α-Tl2Te2O5; r²SCAN+rVV10; electron effective mass parallel to the layers 0.54 m_0; electron density-of-states effective mass 1.0 m_0; effective DOS N_c (T = 300 K) 2.6e+19 cm⁻³; ΔE to next CB 0.11 eV; valence-band hole effective mass 2.0 m_0; in-plane hole effective mass m*_h,∥ 2.8 m_0
monoclinic PuCuBr6 (space group C2/m); r²SCAN+rVV10; electron effective mass parallel to the layers 3.3 m_0; electron density-of-states effective mass 6.2 m_0; effective DOS N_c (T = 300 K) 3.8e+20 cm⁻³; CB1–CB2 separation within the CBM spin channel 0.01 eV; energy separation to the opposite-spin conduction band minimum 1.52 eV; valence-band hole effective mass 2.2 m_0
triclinic KC4O3SF9 (space group P-1); r²SCAN+rVV10; electron effective mass parallel to the layers 2.2 m_0; electron density-of-states effective mass 3.1 m_0; effective DOS N_c (T = 300 K) 1.4e+20 cm⁻³; ΔE to next CB 0.01 eV; valence-band hole effective mass 18 m_0; in-plane hole effective mass m*_h,∥ 12 m_0
AgUCl6 (space group C2/m); r²SCAN+rVV10; electron effective mass parallel to the layers 43 m_0; electron density-of-states effective mass 24 m_0; effective DOS N_c (T = 300 K) 2.9e+21 cm⁻³; CB1–CB2 separation within the CBM spin channel 0.00 eV; valence-band hole effective mass 1.5 m_0; in-plane hole effective mass m*_h,∥ 1.2 m_0
monoclinic MnCO7S (space group P21/m); r²SCAN+U+rVV10; electron effective mass parallel to the layers 0.64 m_0; electron density-of-states effective mass 6.6 m_0; effective DOS N_c (T = 300 K) 4.3e+20 cm⁻³; CB1–CB2 separation within the CBM spin channel 1.06 eV; valence-band hole effective mass 11 m_0; in-plane hole effective mass m*_h,∥ 8.4 m_0
monoclinic Ge3BF9 (space group P21/c); r²SCAN+rVV10; electron effective mass parallel to the layers 5.0 m_0; electron density-of-states effective mass 6.9 m_0; effective DOS N_c (T = 300 K) 4.5e+20 cm⁻³; ΔE to next CB 0.00 eV; valence-band hole effective mass 7.9 m_0; in-plane hole effective mass m*_h,∥ 6.6 m_0
monoclinic BiSe2 (space group C2/m); r²SCAN+rVV10; electron effective mass parallel to the layers 0.19 m_0; electron density-of-states effective mass 0.22 m_0; effective DOS N_c (T = 300 K) 2.5e+18 cm⁻³; ΔE to next CB 1.14 eV; valence-band hole effective mass 0.61 m_0; in-plane hole effective mass m*_h,∥ 0.46 m_0
monoclinic C4H12F10N2Th2 (space group P21/c); r²SCAN+rVV10; electron effective mass parallel to the layers 17 m_0; electron density-of-states effective mass 19 m_0; effective DOS N_c (T = 300 K) 2.1e+21 cm⁻³; ΔE to next CB 0.00 eV; valence-band hole effective mass 5.3 m_0; in-plane hole effective mass m*_h,∥ 12 m_0
InAlCl6 (space group C2); r²SCAN+rVV10; electron effective mass parallel to the layers 1.1 m_0; electron density-of-states effective mass 1.0 m_0; effective DOS N_c (T = 300 K) 2.7e+19 cm⁻³; ΔE to next CB 1.75 eV; valence-band hole effective mass 3.2 m_0; in-plane hole effective mass m*_h,∥ 4.1 m_0
monoclinic Cr2Mn4MgO12 (space group C2); r²SCAN+U+rVV10; electron effective mass parallel to the layers 3.0 m_0; electron density-of-states effective mass 3.8 m_0; effective DOS N_c (T = 300 K) 1.9e+20 cm⁻³; CB1–CB2 separation within the CBM spin channel 0.00 eV; energy separation to the opposite-spin conduction band minimum 0.86 eV; valence-band hole effective mass 6.3 m_0
triclinic CoSb2O3Cl2 (space group P-1); r²SCAN+U+rVV10; electron effective mass parallel to the layers 0.57 m_0; electron density-of-states effective mass 1.3 m_0; effective DOS N_c (T = 300 K) 3.5e+19 cm⁻³; CB1–CB2 separation within the CBM spin channel 0.04 eV; valence-band hole effective mass 2.2 m_0; in-plane hole effective mass m*_h,∥ 1.7 m_0
monoclinic Ga2Mg3Cl8 (space group C2/m); r²SCAN+rVV10; electron effective mass parallel to the layers 3.0 m_0; electron density-of-states effective mass 5.0 m_0; effective DOS N_c (T = 300 K) 2.8e+20 cm⁻³; ΔE to next CB 0.01 eV; valence-band hole effective mass 1.3 m_0; in-plane hole effective mass m*_h,∥ 2.3 m_0
CIPS (InCuP2S6); r²SCAN+rVV10; electron effective mass parallel to the layers 0.28 m_0; electron density-of-states effective mass 0.38 m_0; effective DOS N_c (T = 300 K) 6e+18 cm⁻³; ΔE to next CB 0.24 eV; valence-band hole effective mass 1.1 m_0; in-plane hole effective mass m*_h,∥ 0.73 m_0
monoclinic C32H28CaO14PbS4 (space group C2/m); r²SCAN+rVV10; electron effective mass parallel to the layers 3.6 m_0; electron density-of-states effective mass 5.3 m_0; effective DOS N_c (T = 300 K) 3e+20 cm⁻³; ΔE to next CB 0.01 eV; valence-band hole effective mass 22 m_0; in-plane hole effective mass m*_h,∥ 15 m_0
orthorhombic TiBrCl (space group Pmn21); r²SCAN+U+rVV10; electron effective mass parallel to the layers 4.1 m_0; electron density-of-states effective mass 7.4 m_0; effective DOS N_c (T = 300 K) 5e+20 cm⁻³; CB1–CB2 separation within the CBM spin channel 0.00 eV; valence-band hole effective mass 13 m_0; in-plane hole effective mass m*_h,∥ 8.4 m_0
Sc7Cl10 (space group C2/m); r2SCAN; electron effective mass parallel to the layers 11 m_0; electron density-of-states effective mass 6.8 m_0; effective DOS N_c (T = 300 K) 4.4e+20 cm⁻³; CB1–CB2 separation within the CBM spin channel 0.00 eV; energy separation to the opposite-spin conduction band minimum 0.02 eV; valence-band hole effective mass 5.8 m_0
orthorhombic LuSI (space group Pmmn); r²SCAN+rVV10; electron effective mass parallel to the layers 0.54 m_0; electron density-of-states effective mass 0.94 m_0; effective DOS N_c (T = 300 K) 2.3e+19 cm⁻³; ΔE to next CB 0.31 eV; valence-band hole effective mass 0.60 m_0; in-plane hole effective mass m*_h,∥ 0.48 m_0
monoclinic C14H12CoN4O5 (space group C2/m); r²SCAN+rVV10; electron effective mass parallel to the layers 9.7 m_0; electron density-of-states effective mass 4.8 m_0; effective DOS N_c (T = 300 K) 2.6e+20 cm⁻³; CB1–CB2 separation within the CBM spin channel 0.12 eV; energy separation to the opposite-spin conduction band minimum 0.01 eV; valence-band hole effective mass 13 m_0
triclinic GaCdCl4 (space group P-1); r²SCAN+rVV10; electron effective mass parallel to the layers 0.73 m_0; electron density-of-states effective mass 0.73 m_0; effective DOS N_c (T = 300 K) 1.6e+19 cm⁻³; ΔE to next CB 0.57 eV; valence-band hole effective mass 6.3 m_0; in-plane hole effective mass m*_h,∥ 6.0 m_0
monoclinic YbBrCl2 (space group C2/m); r²SCAN+rVV10; electron effective mass parallel to the layers 24 m_0; electron density-of-states effective mass 11 m_0; effective DOS N_c (T = 300 K) 8.9e+20 cm⁻³; CB1–CB2 separation within the CBM spin channel 4.51 eV; valence-band hole effective mass 2.4 m_0; in-plane hole effective mass m*_h,∥ 2.2 m_0
HoIBr2 (space group C2/m); r²SCAN+rVV10; electron effective mass parallel to the layers 0.80 m_0; electron density-of-states effective mass 0.91 m_0; effective DOS N_c (T = 300 K) 2.2e+19 cm⁻³; ΔE to next CB 0.37 eV; valence-band hole effective mass 1.3 m_0; in-plane hole effective mass m*_h,∥ 1.7 m_0
monoclinic AmAl2Cl8 (space group P2/c); r²SCAN+rVV10; electron effective mass parallel to the layers 0.47 m_0; electron density-of-states effective mass 0.37 m_0; effective DOS N_c (T = 300 K) 5.7e+18 cm⁻³; CB1–CB2 separation within the CBM spin channel 0.54 eV; energy separation to the opposite-spin conduction band minimum 0.33 eV; density of states effective mass of holes 21 m_0
Cr2S2ICl (space group Pmm2); r²SCAN+rVV10; electron effective mass parallel to the layers 0.44 m_0; electron density-of-states effective mass 3.2 m_0; effective DOS N_c (T = 300 K) 1.4e+20 cm⁻³; CB1–CB2 separation within the CBM spin channel 0.02 eV; energy separation to the opposite-spin conduction band minimum 1.04 eV; valence-band hole effective mass 1.2 m_0
monoclinic InGeS3 (space group C2/m); r²SCAN+rVV10; electron effective mass parallel to the layers 0.27 m_0; electron density-of-states effective mass 0.67 m_0; effective DOS N_c (T = 300 K) 1.4e+19 cm⁻³; ΔE to next CB 0.36 eV; valence-band hole effective mass 1.2 m_0; in-plane hole effective mass m*_h,∥ 0.94 m_0
triclinic NbSeSCl2 (space group P-1); r²SCAN+rVV10; electron effective mass parallel to the layers 1.6 m_0; electron density-of-states effective mass 2.3 m_0; effective DOS N_c (T = 300 K) 8.7e+19 cm⁻³; ΔE to next CB 0.48 eV; valence-band hole effective mass 2.7 m_0; in-plane hole effective mass m*_h,∥ 4.5 m_0
triclinic C17H10AgF5N4O2 (space group P-1); r²SCAN+rVV10; electron effective mass parallel to the layers 2.9 m_0; electron density-of-states effective mass 3.7 m_0; effective DOS N_c (T = 300 K) 1.8e+20 cm⁻³; ΔE to next CB 0.22 eV; density of states effective mass of holes 14 m_0; hole effective density of states (Nv) at 300 K 1.3e+21 cm⁻³
orthorhombic C10H10AgF6N4PS (space group P21212); r²SCAN+rVV10; electron effective mass parallel to the layers 4.8 m_0; electron density-of-states effective mass 10 m_0; effective DOS N_c (T = 300 K) 8.3e+20 cm⁻³; ΔE to next CB 0.00 eV; valence-band hole effective mass 13 m_0; in-plane hole effective mass m*_h,∥ 9.4 m_0
C12H16Br2N2Na2O7S2 (space group C2); r²SCAN+rVV10; electron effective mass parallel to the layers 10 m_0; electron density-of-states effective mass 12 m_0; effective DOS N_c (T = 300 K) 1e+21 cm⁻³; ΔE to next CB 0.00 eV; valence-band hole effective mass 39 m_0; in-plane hole effective mass m*_h,∥ 28 m_0
triclinic Te2O3F2 (space group P-1); r²SCAN+rVV10; electron effective mass parallel to the layers 0.95 m_0; electron density-of-states effective mass 1.5 m_0; effective DOS N_c (T = 300 K) 4.6e+19 cm⁻³; ΔE to next CB 0.38 eV; valence-band hole effective mass 1.8 m_0; in-plane hole effective mass m*_h,∥ 1.6 m_0
monoclinic ZnIO4H (space group Cc); r²SCAN+rVV10; electron effective mass parallel to the layers 1.3 m_0; electron density-of-states effective mass 2.0 m_0; effective DOS N_c (T = 300 K) 6.9e+19 cm⁻³; ΔE to next CB 0.34 eV; valence-band hole effective mass 2.1 m_0; in-plane hole effective mass m*_h,∥ 1.9 m_0
SiSe2 (space group P21/c); r²SCAN+rVV10; electron effective mass parallel to the layers 0.44 m_0; electron density-of-states effective mass 1.1 m_0; effective DOS N_c (T = 300 K) 3e+19 cm⁻³; ΔE to next CB 0.00 eV; valence-band hole effective mass 2.2 m_0; in-plane hole effective mass m*_h,∥ 1.5 m_0
monoclinic Mn(H2PO4)2·2H2O (space group P21/c); r²SCAN+U+rVV10; electron effective mass parallel to the layers 0.50 m_0; electron density-of-states effective mass 0.50 m_0; effective DOS N_c (T = 300 K) 8.8e+18 cm⁻³; CB1–CB2 separation within the CBM spin channel 0.88 eV; valence-band hole effective mass 25 m_0; in-plane hole effective mass m*_h,∥ 37 m_0